| compound | symmetry | theory | result |
|---|---|---|---|
| La5Sn2OSe | P4/mmm, No. 123 | r2SCAN+rVV10 | elastic modulus c11 120 GPa; elastic modulus c12 42.1 GPa; elastic modulus c13 43.3 GPa; elastic modulus c33 89.7 GPa; elastic modulus c44 22.0 GPa; elastic modulus c66 42.9 GPa |
| Pb2V3O9 | P1, No. 1 | r2SCAN+U | elastic modulus c45 -0.6 GPa; elastic modulus c46 3.6 GPa; elastic modulus c56 -0.8 GPa |
| C9H8N4 | P42/n, No. 86 | r2SCAN+rVV10 | elastic modulus c16 -0.7 GPa |
| Hf4Bi3 | I-43d, No. 220 | r²SCAN | elastic modulus c11 195 GPa; elastic modulus c12 51.7 GPa; elastic modulus c44 42.3 GPa |
| Cr4Ir5Zn | P4/mmm, No. 123 | r²SCAN | elastic modulus c11 433 GPa; elastic modulus c12 66.4 GPa; elastic modulus c13 188 GPa; elastic modulus c33 301 GPa; elastic modulus c44 167 GPa; elastic modulus c66 94.8 GPa |
| NiSbSe | P213 | r²SCAN | elastic modulus c11 179 GPa; elastic modulus c12 53.5 GPa; elastic modulus c44 47.3 GPa |
| Ca3Cu2Zn2Si4 | Immm, No. 71 | r²SCAN | elastic modulus c44 44.0 GPa; elastic modulus c55 61.1 GPa; elastic modulus c66 41.1 GPa |
| C3H5N9O3 | P21, No. 4 | r2SCAN+rVV10 | elastic modulus c46 -2.1 GPa |
| RbMnBr3 | P63cm, No. 185 | r2SCAN+U+rVV10 | elastic modulus c11 34.1 GPa; elastic modulus c12 12.5 GPa; elastic modulus c13 11.1 GPa; elastic modulus c33 33.4 GPa; elastic modulus c44 3.0 GPa |
| PdAu2Sn2Sb2 | C2/m, No. 12 | r²SCAN | elastic modulus c46 13.1 GPa |
| Ba6SeS3Br2 | C2/m, No. 12 | r2SCAN+rVV10 | elastic modulus c46 15.4 GPa |
| Zn3Ta14S24 | P1, No. 1 | r²SCAN | elastic modulus c24 -2.4 GPa; elastic modulus c25 0.9 GPa; elastic modulus c26 3.7 GPa; elastic modulus c34 -0.3 GPa; elastic modulus c35 3.0 GPa; elastic modulus c36 -1.3 GPa |
| Nb3Mn8Ga | P3m1, No. 156 | r²SCAN | elastic modulus c11 193 GPa; elastic modulus c12 14.4 GPa; elastic modulus c13 37.6 GPa; elastic modulus c33 238 GPa; elastic modulus c44 71.6 GPa; elastic modulus c14 3.5 GPa |
| VW3Cr2B4 | Amm2, No. 38 | r²SCAN | elastic modulus c44 235 GPa; elastic modulus c55 256 GPa; elastic modulus c66 262 GPa |
| AuScSnS3 | Pnma, No. 62 | r²SCAN | elastic modulus c44 20.8 GPa; elastic modulus c55 21.5 GPa; elastic modulus c66 36.5 GPa |
| VCl4 | P-1, No. 2 | r2SCAN+U+rVV10 | elastic modulus c45 0.2 GPa; elastic modulus c46 -0.1 GPa; elastic modulus c56 0.9 GPa |